Simulation summary

With ωB97M-V//r2SCAN+rVV10, we obtain for the reaction acetone → acetone* (bound by its C and its O) on OH-terminated amorphous Al2O3 (7.2 OH nm⁻²) (1.11 nm² cell) (remark: r2SCAN+rVV10 missed its lab check on barriers; a lower path may exist; one patch of a glass that a learned potential made; the slab has a lower form) an energy of the transition state with respect to the separated reactants of 0.04 eV. Calculations on the reaction O-[C5H13O2Si]* + Ru(EtCp)(dmpd) → O-Ru(EtCp)* + [C5H13O2Si]dmpd (Ru(EtCp)(dmpd) = (2,4-dimethylpentadienyl)(ethylcyclopentadienyl)ruthenium) at a full inhibitor layer of trimethoxy(propyl)silane (bound by Si(nPr)(OMe)3 + H* → SiC5H13O2* + CH4O; 2.8 per nm²) on OH-terminated amorphous SiO2 (4.1 OH nm⁻²) (1.45 nm² cell) with HSE06-D3(BJ)//r2SCAN+rVV10 (remark: not checked against measurements; a structure isn't fully relaxed; from a constrained structure, not a true saddle; one patch of a glass that a learned potential made; the slab has a lower form) yield an energy of the transition state with respect to the separated reactants of 5.19 eV and a reaction barrier from the adsorbed state of 5.86 eV. Calculations on the reaction [C4H10O3P]H* + Ru(EtCp)2 → [C4H10O3P]Ru(EtCp)* + EtCpH (Ru(EtCp)2 = bis(ethylcyclopentadienyl)ruthenium) at a full inhibitor layer of butylphosphonic acid (bound by BuPO3H2 + OH* → PC4H10O3* + H2O; 3.3 per nm²) on amorphous HfO2 with 6.7 OH per nm² (1.19 nm² cell) with r2SCAN+rVV10 (remark: not checked against measurements; from a constrained structure, not a true saddle; one patch of a glass that a learned potential made) yield an energy of the transition state with respect to the separated reactants of 2.04 eV and a reaction barrier from the adsorbed state of 2.82 eV. Calculations on the reaction [C2H5S]* + HfCp(NMe2)3 → NMe2* + [C2H5S]Hf(C5H5)(NMe2)2 (HfCp(NMe2)3 = (cyclopentadienyl)tris(dimethylamido)hafnium) at a full inhibitor layer of ethanethiol (bound by EtSH → C2H5S* + ½ H2; 6.1 per nm²) on clean (110) surface of tungsten (1.48 nm² cell) with rev-vdW-DF2//r2SCAN+rVV10 (remark: not checked against measurements; from a constrained structure, not a true saddle) yield an energy of the transition state with respect to the separated reactants of 6.14 eV and a reaction barrier from the adsorbed state of 6.46 eV.